Computed values

According to DD-PBE0 on HSE06 geometries, a missing gallium atom complexed with nitrogen-site sulfur in GaN (gallium mononitride) (charge +1, spin 3/2, about C3v symmetry, nucleus: Ga with 4 N at 1.94 to 1.95 Å, 3.49 Å from the atom with the most spin, mean of 3 alike) (remark: the ground state is unsure; the isotropic part lacks core polarization) has an isotropic hf interaction constant a of ⁶⁹Ga of -2.44 MHz and a ⁶⁹Ga anisotropic hyperfine parameter b (A∥ = a + 2b) of 0.20 MHz.
According to PBEsol on HSE06 geometries, C on O's site next to Ca on Ga's site in β-Ga2O3 (C2/m) (charge 0, spin 1/2, on the O site with 3 Ga at a mean 1.91 Å and the Ga site with 6 O at a mean 2.00 Å, about C1 symmetry, nucleus: Ga with 6 O at 1.90 to 2.08 Å, 4.45 Å from the atom with the most spin) (remark: the isotropic part lacks core polarization) has an isotropic hf interaction constant a of ⁶⁹Ga of 34.8 MHz and a ⁶⁹Ga anisotropic hyperfine parameter b (A∥ = a + 2b) of 1.53 MHz.